Relaxed structures from a DFT study of Si2H6 adsorbed on Rh(211) precovered with 1.7 hfac per nm²

They can include metastable forms and reference structures, such as a clean host or a free molecule. Learned potentials proposed many of the starting structures, and made any amorphous part.

A slab (C15F18H9O6Rh120Si2), relaxed in rev-vdW-DF2 with the first 60 atoms held:
170
Lattice="13.4753 0 0 -2.6951 13.2031 0 0 0 30" pbc="T T F"
Rh 6.738 0 6
Rh -0.27 1.32 6
Rh 6.199 2.641 6
Rh -0.808 3.961 6
Rh 5.66 5.281 6
Rh -1.347 6.601 6
Rh 5.121 7.922 6
Rh -1.887 9.242 6
Rh 4.582 10.562 6
Rh -2.426 11.883 6
Rh 2.156 0.44 6.778
Rh 8.624 1.76 6.778
Rh 1.617 3.081 6.778
Rh 8.085 4.401 6.778
Rh 1.078 5.721 6.778
Rh 7.546 7.042 6.778
Rh 0.539 8.362 6.778
Rh 7.007 9.682 6.778
Rh 0 11.002 6.778
Rh 6.468 12.323 6.778
Rh 11.05 0.88 7.556
Rh 4.043 2.2 7.556
Rh 10.511 3.521 7.556
Rh 3.504 4.841 7.556
Rh 9.972 6.161 7.556
Rh 2.965 7.482 7.556
Rh 9.433 8.802 7.556
Rh 2.426 10.122 7.556
Rh 8.894 11.443 7.556
Rh 1.887 12.763 7.556
Rh 0 0 8.334
Rh 6.468 1.32 8.334
Rh -0.539 2.641 8.334
Rh 5.929 3.961 8.334
Rh -1.078 5.281 8.334
Rh 5.39 6.601 8.334
Rh -1.617 7.922 8.334
Rh 4.851 9.242 8.334
Rh -2.156 10.562 8.334
Rh 4.312 11.883 8.334
Rh 8.894 0.44 9.112
Rh 1.887 1.76 9.112
Rh 8.355 3.081 9.112
Rh 1.347 4.401 9.112
Rh 7.816 5.721 9.112
Rh 0.808 7.042 9.112
Rh 7.277 8.362 9.112
Rh 0.27 9.682 9.112
Rh 6.738 11.002 9.112
Rh -0.269 12.323 9.112
Rh 4.312 0.88 9.89
Rh 10.78 2.2 9.89
Rh 3.773 3.521 9.89
Rh 10.241 4.841 9.89
Rh 3.234 6.161 9.89
Rh 9.702 7.482 9.89
Rh 2.695 8.802 9.89
Rh 9.163 10.122 9.89
Rh 2.156 11.443 9.89
Rh 8.624 12.763 9.89
Rh 6.179 2.639 10.649
Rh 5.104 7.918 10.648
Rh 11.562 9.235 10.646
Rh 11.03 11.882 10.644
Rh 13.185 1.321 10.653
Rh 12.638 3.956 10.663
Rh 5.641 5.274 10.655
Rh 12.107 6.593 10.653
Rh 4.565 10.559 10.653
Rh 4.017 13.199 10.652
Rh 2.138 0.435 11.386
Rh 8.597 1.757 11.401
Rh 1.59 3.082 11.397
Rh 8.061 4.402 11.425
Rh 1.053 5.716 11.391
Rh 7.52 7.032 11.418
Rh 0.51 8.356 11.4
Rh 6.994 9.675 11.389
Rh -0.029 10.993 11.399
Rh 6.445 12.321 11.396
Rh 11.053 0.884 12.216
Rh 4.043 2.199 12.183
Rh 3.505 4.867 12.211
Rh 9.969 6.147 12.197
Rh 2.966 7.49 12.177
Rh 9.44 8.804 12.222
Rh 2.431 10.116 12.204
Rh 8.897 11.443 12.177
Rh 1.889 12.731 12.213
Rh 10.513 3.505 12.252
Rh 0.016 0.012 13.003
Rh 6.451 1.313 13.023
Rh -0.529 2.646 13.033
Rh 5.929 3.961 13.024
Rh -1.07 5.275 13.03
Rh 5.384 6.61 13.007
Rh -1.606 7.922 13.015
Rh 4.867 9.239 13.013
Rh -2.159 10.571 13.002
Rh 4.324 11.873 13.027
Rh 8.847 0.433 13.69
Rh 1.875 1.761 13.687
Rh 8.32 3.039 13.688
Rh 1.356 4.409 13.701
Rh 0.776 7.022 13.681
Rh 7.296 8.391 13.695
Rh 0.229 9.695 13.688
Rh 6.709 10.988 13.683
Rh -0.283 12.329 13.69
Rh 7.788 5.736 13.751
Rh 4.253 0.888 14.418
Rh 3.733 3.49 14.421
Rh 9.713 7.483 14.45
Rh 10.728 2.164 14.481
Rh 10.175 4.821 14.516
Rh 3.192 6.157 14.488
Rh 2.629 8.773 14.456
Rh 9.142 10.136 14.467
Rh 2.133 11.448 14.461
Rh 8.596 12.738 14.453
O 7.286 5.587 15.808
O 9.755 10.863 16.239
O 3.529 6.852 16.341
C 3.353 8.171 16.343
C 9.494 12.161 16.284
C 10.36 5.822 16.436
O 10.001 7.093 16.389
F -1.623 12.515 16.427
C 9.418 4.705 16.543
F 5.716 8.365 16.501
C 1.978 8.681 16.504
O 1.913 11.111 16.506
C 8.095 12.585 16.511
F -0.19 1.09 16.592
O 10.557 1.788 16.556
C 7.987 4.885 16.57
F -0.828 6.48 16.625
F 4.586 10.229 16.659
H 1.278 7.879 16.762
H 7.463 11.742 16.821
F 12.208 4.357 16.937
C 4.56 8.905 16.941
C 1.548 9.986 16.936
C 10.662 12.971 16.872
C 10.379 0.653 17.057
H 9.786 3.839 17.101
C 11.729 5.611 17.108
F 7.209 2.749 17.212
F -0.757 9.673 17.326
H 8.137 9.175 17.529
C 7.192 4.054 17.608
F 5.918 4.45 17.688
C 0.396 10.002 17.968
F 8.322 0.127 18.108
F 10.66 12.846 18.223
F 4.535 8.781 18.291
C 9.57 0.589 18.373
F 11.627 5.826 18.442
F 0.244 11.205 18.53
H 8.015 7.06 18.715
F 7.748 4.125 18.833
Si 8.179 8.538 18.878
F 0.604 9.091 18.945
F 9.471 1.79 18.956
F 7.453 12.937 19.245
H 11.337 8.392 19.398
H 7.016 9.045 19.668
Si 10.159 9.063 20.011
H 10.375 10.541 19.989
H 10.046 8.623 21.434

A slab (C15F18H9O6Rh120Si2), relaxed in rev-vdW-DF2 with the first 60 atoms held:
170
Lattice="13.4753 0 0 -2.6951 13.2031 0 0 0 30" pbc="T T F"
Rh 6.738 0 6
Rh -0.27 1.32 6
Rh 6.199 2.641 6
Rh -0.808 3.961 6
Rh 5.66 5.281 6
Rh -1.347 6.601 6
Rh 5.121 7.922 6
Rh -1.887 9.242 6
Rh 4.582 10.562 6
Rh -2.426 11.883 6
Rh 2.156 0.44 6.778
Rh 8.624 1.76 6.778
Rh 1.617 3.081 6.778
Rh 8.085 4.401 6.778
Rh 1.078 5.721 6.778
Rh 7.546 7.042 6.778
Rh 0.539 8.362 6.778
Rh 7.007 9.682 6.778
Rh 0 11.002 6.778
Rh 6.468 12.323 6.778
Rh 11.05 0.88 7.556
Rh 4.043 2.2 7.556
Rh 10.511 3.521 7.556
Rh 3.504 4.841 7.556
Rh 9.972 6.161 7.556
Rh 2.965 7.482 7.556
Rh 9.433 8.802 7.556
Rh 2.426 10.122 7.556
Rh 8.894 11.443 7.556
Rh 1.887 12.763 7.556
Rh 0 0 8.334
Rh 6.468 1.32 8.334
Rh -0.539 2.641 8.334
Rh 5.929 3.961 8.334
Rh -1.078 5.281 8.334
Rh 5.39 6.601 8.334
Rh -1.617 7.922 8.334
Rh 4.851 9.242 8.334
Rh -2.156 10.562 8.334
Rh 4.312 11.883 8.334
Rh 8.894 0.44 9.112
Rh 1.887 1.76 9.112
Rh 8.355 3.081 9.112
Rh 1.347 4.401 9.112
Rh 7.816 5.721 9.112
Rh 0.808 7.042 9.112
Rh 7.277 8.362 9.112
Rh 0.27 9.682 9.112
Rh 6.738 11.002 9.112
Rh -0.269 12.323 9.112
Rh 4.312 0.88 9.89
Rh 10.78 2.2 9.89
Rh 3.773 3.521 9.89
Rh 10.241 4.841 9.89
Rh 3.234 6.161 9.89
Rh 9.702 7.482 9.89
Rh 2.695 8.802 9.89
Rh 9.163 10.122 9.89
Rh 2.156 11.443 9.89
Rh 8.624 12.763 9.89
Rh 6.179 2.639 10.649
Rh 5.104 7.918 10.647
Rh 11.562 9.235 10.646
Rh 11.03 11.882 10.644
Rh 13.185 1.321 10.653
Rh 12.637 3.956 10.663
Rh 5.641 5.274 10.655
Rh 12.107 6.593 10.653
Rh 4.565 10.559 10.653
Rh 4.017 13.199 10.652
Rh 2.139 0.435 11.386
Rh 8.597 1.757 11.4
Rh 1.59 3.082 11.397
Rh 8.061 4.402 11.425
Rh 1.053 5.716 11.39
Rh 7.519 7.032 11.418
Rh 0.51 8.356 11.4
Rh 6.994 9.675 11.389
Rh -0.029 10.993 11.399
Rh 6.445 12.321 11.396
Rh 11.053 0.885 12.215
Rh 4.042 2.199 12.183
Rh 3.505 4.867 12.211
Rh 9.969 6.147 12.197
Rh 2.966 7.49 12.177
Rh 9.44 8.804 12.222
Rh 2.431 10.116 12.204
Rh 8.897 11.443 12.177
Rh 1.889 12.731 12.213
Rh 10.513 3.505 12.252
Rh 0.016 0.013 13.003
Rh 6.451 1.313 13.023
Rh -0.529 2.646 13.033
Rh 5.929 3.961 13.024
Rh -1.07 5.275 13.03
Rh 5.384 6.61 13.007
Rh -1.606 7.922 13.015
Rh 4.867 9.239 13.013
Rh -2.159 10.572 13.002
Rh 4.324 11.873 13.027
Rh 8.846 0.433 13.689
Rh 1.875 1.76 13.687
Rh 8.319 3.039 13.688
Rh 1.356 4.409 13.701
Rh 0.776 7.022 13.68
Rh 7.297 8.391 13.696
Rh 0.229 9.695 13.688
Rh 6.708 10.987 13.682
Rh -0.283 12.329 13.69
Rh 7.788 5.736 13.752
Rh 4.253 0.888 14.418
Rh 3.732 3.49 14.421
Rh 9.713 7.483 14.45
Rh 8.594 12.738 14.45
Rh 10.726 2.163 14.482
Rh 10.174 4.821 14.516
Rh 3.191 6.157 14.488
Rh 2.63 8.773 14.456
Rh 9.144 10.136 14.467
Rh 2.133 11.448 14.461
O 7.286 5.595 15.807
O 9.763 10.873 16.235
O 3.53 6.852 16.341
C 3.353 8.171 16.343
C 9.49 12.168 16.283
C 10.367 5.818 16.434
O 10.017 7.091 16.387
F -1.63 12.538 16.443
C 9.416 4.708 16.541
F 5.716 8.365 16.504
C 1.978 8.681 16.504
O 1.913 11.111 16.506
C 8.086 12.577 16.508
F -0.209 1.105 16.588
O 10.534 1.779 16.554
C 7.986 4.905 16.58
F -0.817 6.458 16.626
F 4.585 10.229 16.661
H 1.278 7.877 16.761
H 7.463 11.726 16.813
F 12.203 4.339 16.936
C 4.559 8.905 16.943
C 1.546 9.985 16.934
C 10.648 12.989 16.876
C 10.347 0.639 17.043
H 9.778 3.841 17.102
C 11.733 5.596 17.108
F 7.142 2.806 17.249
F -0.761 9.673 17.315
H 8.157 9.159 17.498
C 7.19 4.111 17.645
F 5.936 4.558 17.759
F 8.24 0.134 18.001
C 0.39 10.001 17.961
F 10.635 12.871 18.227
C 9.486 0.563 18.325
F 4.532 8.781 18.293
F 11.633 5.811 18.441
F 0.236 11.204 18.523
H 8.011 7.067 18.719
F 9.388 1.755 18.929
F 7.784 4.16 18.852
Si 8.188 8.546 18.858
F 0.593 9.09 18.939
F 7.316 12.883 19.202
H 11.339 8.369 19.399
H 7.026 9.077 19.634
H 10.404 10.542 19.945
Si 10.168 9.068 19.993
H 10.04 8.655 21.423

A slab (C15F18H9O6Rh120Si2), relaxed in rev-vdW-DF2 with the first 60 atoms held:
170
Lattice="13.4753 0 0 -2.6951 13.2031 0 0 0 30" pbc="T T F"
Rh 6.738 0 6
Rh -0.27 1.32 6
Rh 6.199 2.641 6
Rh -0.808 3.961 6
Rh 5.66 5.281 6
Rh -1.347 6.601 6
Rh 5.121 7.922 6
Rh -1.887 9.242 6
Rh 4.582 10.562 6
Rh -2.426 11.883 6
Rh 2.156 0.44 6.778
Rh 8.624 1.76 6.778
Rh 1.617 3.081 6.778
Rh 8.085 4.401 6.778
Rh 1.078 5.721 6.778
Rh 7.546 7.042 6.778
Rh 0.539 8.362 6.778
Rh 7.007 9.682 6.778
Rh 0 11.002 6.778
Rh 6.468 12.323 6.778
Rh 11.05 0.88 7.556
Rh 4.043 2.2 7.556
Rh 10.511 3.521 7.556
Rh 3.504 4.841 7.556
Rh 9.972 6.161 7.556
Rh 2.965 7.482 7.556
Rh 9.433 8.802 7.556
Rh 2.426 10.122 7.556
Rh 8.894 11.443 7.556
Rh 1.887 12.763 7.556
Rh 0 0 8.334
Rh 6.468 1.32 8.334
Rh -0.539 2.641 8.334
Rh 5.929 3.961 8.334
Rh -1.078 5.281 8.334
Rh 5.39 6.601 8.334
Rh -1.617 7.922 8.334
Rh 4.851 9.242 8.334
Rh -2.156 10.562 8.334
Rh 4.312 11.883 8.334
Rh 8.894 0.44 9.112
Rh 1.887 1.76 9.112
Rh 8.355 3.081 9.112
Rh 1.347 4.401 9.112
Rh 7.816 5.721 9.112
Rh 0.808 7.042 9.112
Rh 7.277 8.362 9.112
Rh 0.27 9.682 9.112
Rh 6.738 11.002 9.112
Rh -0.269 12.323 9.112
Rh 4.312 0.88 9.89
Rh 10.78 2.2 9.89
Rh 3.773 3.521 9.89
Rh 10.241 4.841 9.89
Rh 3.234 6.161 9.89
Rh 9.702 7.482 9.89
Rh 2.695 8.802 9.89
Rh 9.163 10.122 9.89
Rh 2.156 11.443 9.89
Rh 8.624 12.763 9.89
Rh 12.109 6.598 10.649
Rh 11.581 9.252 10.635
Rh 13.189 1.307 10.657
Rh 6.189 2.632 10.652
Rh 12.64 3.954 10.651
Rh 5.64 5.277 10.658
Rh 5.111 7.922 10.658
Rh 4.572 10.556 10.659
Rh 11.038 11.889 10.657
Rh 4.029 13.196 10.66
Rh 2.124 0.434 11.398
Rh 8.609 1.752 11.396
Rh 1.584 3.074 11.39
Rh 8.055 4.402 11.422
Rh 1.052 5.709 11.39
Rh 7.514 7.024 11.438
Rh 0.516 8.358 11.385
Rh 6.991 9.679 11.429
Rh -0.011 11.021 11.421
Rh 6.45 12.297 11.432
Rh 11.062 0.881 12.173
Rh 4.032 2.206 12.179
Rh 10.506 3.531 12.212
Rh 3.494 4.858 12.213
Rh 9.957 6.161 12.204
Rh 2.958 7.485 12.175
Rh 9.427 8.781 12.194
Rh 2.439 10.112 12.195
Rh 8.907 11.447 12.179
Rh 1.905 12.742 12.208
Rh 6.433 1.319 13.047
Rh -0.541 2.658 12.984
Rh 5.913 3.945 13.008
Rh 12.392 5.282 13.028
Rh 5.364 6.586 13.016
Rh -1.61 7.919 12.995
Rh 4.825 9.23 13.005
Rh -2.11 10.578 12.976
Rh 4.306 11.885 13.012
Rh 0.003 0.008 13.261
Rh 8.839 0.436 13.702
Rh 1.862 1.801 13.735
Rh 8.336 3.038 13.679
Rh 1.34 4.402 13.688
Rh 0.763 7.019 13.662
Rh 0.238 9.662 13.67
Rh -0.234 12.279 13.718
Rh 7.773 5.702 13.761
Rh 7.229 8.32 13.797
Rh 6.645 11.018 13.877
Rh 4.263 0.864 14.438
Rh 10.72 2.17 14.431
Rh 3.757 3.53 14.428
Rh 9.222 10.167 14.405
Rh 10.185 4.824 14.502
Rh 3.162 6.16 14.491
Rh 9.775 7.488 14.493
Rh 2.598 8.751 14.489
Rh 2.178 11.409 14.456
Rh 8.527 12.788 14.462
H 10.365 9.067 15.074
H 6.505 8.087 15.245
C 0.224 0.188 15.44
H 6.065 10.89 15.431
O 2.592 0.072 15.63
C 1.52 0.96 15.61
Si 7.395 9.671 15.71
H -2.27 12.349 15.729
O 7.229 5.324 15.811
O 11.962 1.877 15.946
C 12.356 0.592 15.964
C 7.969 4.519 16.432
O 2.964 6.701 16.427
C 1.549 8.665 16.362
C 9.407 4.549 16.51
C 10.152 5.802 16.479
O 9.594 6.996 16.453
H 0.741 7.933 16.465
C 2.877 8.026 16.46
O 1.754 11.076 16.474
F -1.143 6.752 16.65
F 0.824 2.974 16.74
C 1.671 1.936 16.789
F 2.942 2.458 16.841
C 1.201 9.996 16.807
F 5.964 3.308 16.949
H 9.881 3.71 17.028
F 4.246 9.93 17.044
F -1.166 9.993 16.97
F 12.152 4.616 17.093
F 7.86 2.242 17.181
C 11.519 5.801 17.177
C 7.253 3.449 17.294
F 5.086 7.929 17.307
F 7.855 12.99 17.337
C 9.214 13.137 17.29
C 3.944 8.648 17.365
F 9.756 11.907 17.469
C -0.037 10.123 17.727
F 1.484 1.291 17.963
Si 7.693 9.258 18.032
H 7.444 7.814 18.274
H 9.111 9.6 18.312
F -0.081 11.308 18.342
F 12.251 0.687 18.354
F 11.363 6.095 18.492
F 7.306 3.815 18.598
F 3.529 8.647 18.656
F -0.058 9.145 18.658
H 6.761 10.123 18.808

A slab (C15F18H9O6Rh120Si2), relaxed in rev-vdW-DF2 with the first 60 atoms held:
170
Lattice="13.4753 0 0 -2.6951 13.2031 0 0 0 30" pbc="T T F"
Rh 6.738 0 6
Rh -0.27 1.32 6
Rh 6.199 2.641 6
Rh -0.808 3.961 6
Rh 5.66 5.281 6
Rh -1.347 6.601 6
Rh 5.121 7.922 6
Rh -1.887 9.242 6
Rh 4.582 10.562 6
Rh -2.426 11.883 6
Rh 2.156 0.44 6.778
Rh 8.624 1.76 6.778
Rh 1.617 3.081 6.778
Rh 8.085 4.401 6.778
Rh 1.078 5.721 6.778
Rh 7.546 7.042 6.778
Rh 0.539 8.362 6.778
Rh 7.007 9.682 6.778
Rh 0 11.002 6.778
Rh 6.468 12.323 6.778
Rh 11.05 0.88 7.556
Rh 4.043 2.2 7.556
Rh 10.511 3.521 7.556
Rh 3.504 4.841 7.556
Rh 9.972 6.161 7.556
Rh 2.965 7.482 7.556
Rh 9.433 8.802 7.556
Rh 2.426 10.122 7.556
Rh 8.894 11.443 7.556
Rh 1.887 12.763 7.556
Rh 0 0 8.334
Rh 6.468 1.32 8.334
Rh -0.539 2.641 8.334
Rh 5.929 3.961 8.334
Rh -1.078 5.281 8.334
Rh 5.39 6.601 8.334
Rh -1.617 7.922 8.334
Rh 4.851 9.242 8.334
Rh -2.156 10.562 8.334
Rh 4.312 11.883 8.334
Rh 8.894 0.44 9.112
Rh 1.887 1.76 9.112
Rh 8.355 3.081 9.112
Rh 1.347 4.401 9.112
Rh 7.816 5.721 9.112
Rh 0.808 7.042 9.112
Rh 7.277 8.362 9.112
Rh 0.27 9.682 9.112
Rh 6.738 11.002 9.112
Rh -0.269 12.323 9.112
Rh 4.312 0.88 9.89
Rh 10.78 2.2 9.89
Rh 3.773 3.521 9.89
Rh 10.241 4.841 9.89
Rh 3.234 6.161 9.89
Rh 9.702 7.482 9.89
Rh 2.695 8.802 9.89
Rh 9.163 10.122 9.89
Rh 2.156 11.443 9.89
Rh 8.624 12.763 9.89
Rh 6.179 2.639 10.649
Rh 5.104 7.918 10.647
Rh 11.563 9.236 10.645
Rh 11.03 11.883 10.645
Rh 13.185 1.321 10.653
Rh 12.638 3.956 10.664
Rh 5.641 5.274 10.654
Rh 12.107 6.593 10.652
Rh 4.564 10.559 10.653
Rh 4.017 13.199 10.653
Rh 2.138 0.434 11.387
Rh 8.597 1.757 11.401
Rh 1.589 3.082 11.398
Rh 8.061 4.402 11.425
Rh 1.054 5.717 11.391
Rh 7.52 7.032 11.418
Rh 0.51 8.356 11.4
Rh 6.993 9.675 11.388
Rh -0.029 10.993 11.4
Rh 6.444 12.321 11.395
Rh 11.053 0.885 12.216
Rh 4.042 2.199 12.184
Rh 3.504 4.867 12.211
Rh 9.97 6.147 12.195
Rh 2.966 7.49 12.179
Rh 9.44 8.806 12.218
Rh 2.431 10.115 12.206
Rh 8.897 11.444 12.176
Rh 1.889 12.73 12.215
Rh 10.513 3.506 12.253
Rh 0.016 0.013 13.005
Rh 6.451 1.313 13.023
Rh -0.529 2.646 13.034
Rh 5.929 3.961 13.024
Rh -1.069 5.276 13.03
Rh 5.385 6.61 13.006
Rh -1.605 7.923 13.013
Rh 4.867 9.239 13.012
Rh -2.159 10.572 13.003
Rh 4.322 11.873 13.028
Rh 8.846 0.434 13.689
Rh 1.874 1.76 13.688
Rh 8.319 3.04 13.688
Rh 1.357 4.41 13.702
Rh 0.778 7.023 13.682
Rh 7.295 8.39 13.692
Rh 0.229 9.693 13.689
Rh 6.707 10.988 13.68
Rh -0.284 12.328 13.691
Rh 7.788 5.735 13.752
Rh 4.253 0.887 14.419
Rh 3.733 3.489 14.421
Rh 9.712 7.484 14.44
Rh 10.727 2.165 14.482
Rh 10.177 4.822 14.519
Rh 3.197 6.157 14.489
Rh 2.635 8.773 14.46
Rh 9.137 10.136 14.464
Rh 2.129 11.446 14.466
Rh 8.591 12.737 14.452
O 7.291 5.604 15.809
O 9.721 10.855 16.246
O 3.573 6.862 16.332
C 3.384 8.178 16.342
C 9.463 12.154 16.293
C 10.373 5.831 16.43
O 10.021 7.104 16.373
F -1.656 12.509 16.447
C 9.422 4.723 16.546
F 5.75 8.41 16.456
C 2.004 8.671 16.516
O 1.897 11.099 16.51
C 8.061 12.577 16.506
F 13.248 1.077 16.647
O 10.527 1.782 16.55
C 7.994 4.929 16.592
F -0.8 6.45 16.578
F 4.588 10.25 16.675
H 1.318 7.858 16.779
H 7.427 11.732 16.803
C 4.593 8.92 16.93
C 1.552 9.97 16.945
C 10.627 12.954 16.899
C 10.324 0.643 17.036
F 12.19 4.357 17.006
H 9.783 3.86 17.114
C 11.738 5.628 17.11
F 7.1 2.861 17.289
F -0.748 9.608 17.366
C 7.198 4.165 17.679
H 8.056 9.221 17.68
F 5.961 4.653 17.82
F 8.196 0.163 17.957
C 0.406 9.969 17.987
F 10.621 12.797 18.247
C 9.443 0.576 18.303
F 4.605 8.77 18.279
F 11.646 5.922 18.428
F 0.234 11.176 18.538
H 8.238 7.051 18.743
F 9.35 1.768 18.907
F 7.819 4.198 18.873
Si 8.597 8.499 18.869
H 10.082 8.634 18.896
F 0.642 9.074 18.972
F 7.245 12.887 19.187
H 6.176 9.328 20.787
Si 7.667 9.373 20.837
H 8.095 10.792 21.018
H 8.128 8.587 22.02

A slab (C15F18H9O6Rh120Si2), relaxed in rev-vdW-DF2 with the first 60 atoms held:
170
Lattice="13.4753 0 0 -2.6951 13.2031 0 0 0 30" pbc="T T F"
Rh 6.738 0 6
Rh -0.27 1.32 6
Rh 6.199 2.641 6
Rh -0.808 3.961 6
Rh 5.66 5.281 6
Rh -1.348 6.602 6
Rh 5.121 7.922 6
Rh -1.886 9.242 6
Rh 4.582 10.562 6
Rh -2.426 11.883 6
Rh 2.156 0.44 6.778
Rh 8.624 1.76 6.778
Rh 1.617 3.081 6.778
Rh 8.085 4.401 6.778
Rh 1.078 5.721 6.778
Rh 7.546 7.042 6.778
Rh 0.539 8.362 6.778
Rh 7.007 9.682 6.778
Rh 0 11.002 6.778
Rh 6.468 12.323 6.778
Rh 11.05 0.88 7.556
Rh 4.043 2.2 7.556
Rh 10.511 3.521 7.556
Rh 3.504 4.841 7.556
Rh 9.972 6.161 7.556
Rh 2.965 7.482 7.556
Rh 9.433 8.802 7.556
Rh 2.426 10.122 7.556
Rh 8.894 11.443 7.556
Rh 1.886 12.763 7.556
Rh 0 0 8.334
Rh 6.468 1.32 8.334
Rh -0.539 2.641 8.334
Rh 5.929 3.961 8.334
Rh -1.078 5.281 8.334
Rh 5.39 6.602 8.334
Rh -1.617 7.922 8.334
Rh 4.851 9.242 8.334
Rh -2.156 10.562 8.334
Rh 4.312 11.883 8.334
Rh 8.894 0.44 9.112
Rh 1.886 1.76 9.112
Rh 8.355 3.081 9.112
Rh 1.348 4.401 9.112
Rh 7.816 5.721 9.112
Rh 0.808 7.042 9.112
Rh 7.277 8.362 9.112
Rh 0.27 9.682 9.112
Rh 6.738 11.002 9.112
Rh -0.27 12.323 9.112
Rh 4.312 0.88 9.89
Rh 10.78 2.2 9.89
Rh 3.773 3.521 9.89
Rh 10.241 4.841 9.89
Rh 3.234 6.161 9.89
Rh 9.702 7.482 9.89
Rh 2.695 8.802 9.89
Rh 9.163 10.122 9.89
Rh 2.156 11.443 9.89
Rh 8.624 12.763 9.89
Rh 6.179 2.639 10.649
Rh 5.104 7.918 10.648
Rh 11.562 9.235 10.646
Rh 11.03 11.882 10.644
Rh 13.185 1.321 10.653
Rh 12.637 3.956 10.663
Rh 5.641 5.274 10.655
Rh 12.107 6.593 10.652
Rh 4.564 10.559 10.653
Rh 4.017 13.199 10.652
Rh 2.138 0.435 11.386
Rh 8.597 1.757 11.401
Rh 1.59 3.082 11.397
Rh 8.061 4.402 11.426
Rh 1.053 5.716 11.39
Rh 7.519 7.032 11.418
Rh 0.51 8.356 11.4
Rh 6.994 9.675 11.389
Rh -0.029 10.993 11.399
Rh 6.444 12.32 11.396
Rh 11.053 0.885 12.216
Rh 4.043 2.199 12.183
Rh 3.505 4.867 12.211
Rh 9.969 6.147 12.197
Rh 2.966 7.49 12.177
Rh 9.44 8.804 12.222
Rh 2.431 10.116 12.204
Rh 8.897 11.443 12.177
Rh 1.889 12.731 12.213
Rh 10.513 3.505 12.252
Rh 0.016 0.013 13.003
Rh 6.451 1.313 13.023
Rh -0.529 2.646 13.033
Rh 5.929 3.961 13.024
Rh -1.07 5.275 13.03
Rh 5.384 6.61 13.007
Rh -1.606 7.922 13.015
Rh 4.867 9.239 13.013
Rh -2.159 10.572 13.002
Rh 4.323 11.873 13.027
Rh 8.846 0.433 13.69
Rh 1.875 1.761 13.687
Rh 8.319 3.039 13.688
Rh 1.356 4.409 13.701
Rh 0.776 7.022 13.68
Rh 7.296 8.391 13.696
Rh 0.228 9.695 13.688
Rh 6.708 10.988 13.683
Rh -0.283 12.329 13.69
Rh 7.788 5.736 13.752
Rh 4.253 0.888 14.418
Rh 3.733 3.49 14.421
Rh 9.713 7.483 14.45
Rh 10.727 2.164 14.481
Rh 10.176 4.821 14.516
Rh 3.191 6.157 14.488
Rh 2.629 8.773 14.456
Rh 9.143 10.136 14.467
Rh 2.133 11.448 14.461
Rh 8.595 12.738 14.453
O 7.288 5.591 15.809
O 9.757 10.866 16.238
O 3.528 6.852 16.341
C 3.351 8.17 16.343
C 9.493 12.164 16.284
C 10.366 5.822 16.435
O 10.011 7.094 16.388
F -1.625 12.522 16.43
C 9.421 4.708 16.543
F 5.714 8.365 16.503
C 1.976 8.681 16.503
O 1.91 11.111 16.506
C 8.093 12.584 16.511
F -0.196 1.094 16.594
O 10.551 1.786 16.555
C 7.99 4.894 16.576
F -0.82 6.472 16.624
F 4.583 10.229 16.661
H 1.276 7.878 16.76
H 7.463 11.739 16.82
F 12.209 4.351 16.937
C 4.557 8.905 16.942
C 1.545 9.985 16.935
C 10.659 12.976 16.874
C 10.371 0.65 17.054
H 9.786 3.842 17.103
C 11.734 5.606 17.107
F 7.192 2.771 17.229
F -0.761 9.671 17.323
H 8.144 9.168 17.523
C 7.196 4.077 17.624
F 5.927 4.488 17.716
C 0.392 10 17.966
F 8.3 0.13 18.081
F 10.655 12.849 18.224
F 4.531 8.78 18.293
C 9.549 0.583 18.361
F 11.634 5.823 18.441
F 0.238 11.204 18.527
H 8.02 7.054 18.71
F 7.765 4.141 18.843
F 9.45 1.783 18.949
Si 8.182 8.533 18.872
F 0.599 9.089 18.942
F 7.418 12.924 19.235
H 11.338 8.386 19.404
H 7.016 9.039 19.658
Si 10.158 9.059 20.012
H 10.374 10.537 19.99
H 10.04 8.619 21.435
